orthorhombic Ga$_{3}$P$_{2}$Sb (010) (space group Imm2), 12.2 Å thick film | MACE-MPA-0+D3(BJ) (machine-learned potential) | surface energy γ 1.00 J/m²
cassiterite (tin dioxide), (001) surface, 9.6 Å thick film | rigid-ion Morse (force field) | surface energy γ 2.50 J/m²
orthorhombic NbMoPd$_{2}$Si$_{2}$ (space group Pmn2$_{1}$) | PET-OMat-S (machine-learned potential) | shear modulus (VRH average) 78.21 GPa | E$_{VRH}$ 206.8 GPa
CuZnO2 (space group P3m1), neutral Cu-on-Zn antisite, 36-atom cell | GGA-PBEsol | density of states within about 0.4 eV of the Fermi energy 0.692 states/eV per atom
orthorhombic cesium lead bromide (010) (space group Pnma), 9.1 Å thick film | GGA-PBEsol | EA 2.74 eV
tetragonal Lu$_{2}$Si$_{3}$N$_{4}$O$_{3}$ (100) (space group P-42$_{1}$m), 3.8 Å thick film | r2SCAN meta-GGA | E$_{vac}$ − E$_{VBM}$ 5.39 eV
B2 TaW | GGA-PBE | bulk modulus 247 GPa
cubic Cd$_{2}$HF$_{3}$ (space group Pn-3m) | GGA-PBEsol (remark: doubtful: it includes the strain energy of another functional's geometry) | ΔE$_{mix}$ vs. Fm-3m CdF$_{2}$ and Fm-3m CdH$_{2}$ 1.420 meV atom⁻¹
SnGe (space group Pmma), (001) surface, 12.3 Å film, hydrogen-capped | GGA-PBEsol | E$_{surf}$ with the bulk solid and H$_{2}$ molecules as reference states 0.776 J/m²
rhombohedral Mg$_{2}$TiGeO$_{6}$ (space group R3), neutral Mg antisite on the Ge site (MgGe), 40-atom simulation cell | DFT-LDA | net μ$_{spin}$ per cell 2 μB | largest atomic spin magnetic moment 0.272 μB
rhombohedral Li$_{2}$MgMnPd$_{4}$ (space group R-3m) | r2SCAN meta-GGA | density of states within about 0.4 eV of the Fermi energy 0.219 states/eV per atom | spin polarization around the Fermi energy -3.67 % | largest atomic spin magnetic moment 4.104 μB
antifluorite potassium sulfide (111), 12.5 Å thick film | DFT-LDA | average nearest-neighbour interatomic distance 3.106 Å | z$_{max}$ − z$_{min}$ of the slab's atomic positions 10.38 Å | smallest interatomic separation 3.100 Å
monoclinic SnGeSiN$_{4}$ (100) (space group P2$_{1}$/m), 14.2 Å thick film | GGA-PBEsol | E$_{vac}$ − E$_{VBM}$ 5.03 eV
tetragonal PdPb$_{2}$ (101) (space group I4/mcm), 6.7 Å thick film | GGA-PBEsol | WF 4.01 eV
monoclinic ordered Hf$_{0.5}$Ti$_{0.5}$O$_{2}$ (001) (space group P2/c), 7.7 Å thick film | SevenNet-0 (machine-learned potential) | surface energy γ 1.06 J/m²
tetragonal CoNiAl$_{2}$ (space group P4/mmm) | r2SCAN meta-GGA | ΔH$_{f}$ -0.62 eV atom⁻¹